Calculated properties

In3GaTe2S2 (space group P3m1) by optB88-vdW (remark: doubtful: the gap is so narrow that the bands may be inverted) → conduction-band effective mass 0.08 m0
zincblende SiGe, +1.5% equibiaxial strain in (001) by DFT (PBEsol) (remark: doubtful: the gap is so narrow that the bands may be inverted) → conduction-band effective mass 0.28 m0
AlB3N2P2 (space group R3m), pressurized to 3 GPa by LAK → conduction-band effective mass 0.43 m0
cubic spinel germanium(IV) nitride by GLLB-SC → conduction-band effective mass 0.18 m0
Ba2CdGe2O7 (space group P-421m), in the unit cell of Ba2ZnGe2O7 by DFT-LDA → conduction-band effective mass 0.38 m0
CrFeCl3Br3 (space group R3) by rev-vdW-DF2 → conduction-band effective mass 3.05 m0
ZnCdSe2 (space group P3m1), +2.4% equibiaxial strain in (0001) by r2SCAN meta-GGA → conduction-band effective mass 0.10 m0
lutetium tantalate (LuTaO4) (space group Immm) by DFT (PBEsol) → conduction-band effective mass 1.48 m0
CdMgSSe (space group Pmm2) by r2SCAN meta-GGA → conduction-band effective mass 0.20 m0
In3AlN4 (space group Pm), ε = +2% along [100], all other strain components zero by r2SCAN meta-GGA → conduction-band effective mass 0.09 m0
In3GaP4 (space group R3m), uniaxially strained by +3% along [0001] by r2SCAN meta-GGA → conduction-band effective mass 0.08 m0
InGa2AlO6 (space group R3), -1% equibiaxial strain in (0001) by DFT (PBE) → conduction-band effective mass 0.24 m0
Al3NP2 (space group P3m1) by TPSS (remark: doubtful: the gap is so narrow that the bands may be inverted) → conduction-band effective mass 0.18 m0
Pb2SnHf3O9 (space group P-3m1) by r2SCAN+rVV10 → conduction-band effective mass 0.28 m0
Al3PAs2 (space group Cc) by DFT (PBEsol) (remark: doubtful) → conduction-band effective mass 0.31 m0
CdZn3S2Se2 (space group Cmm2), +1.6% equibiaxial strain in (100) by DFT (PBE) → conduction-band effective mass 0.11 m0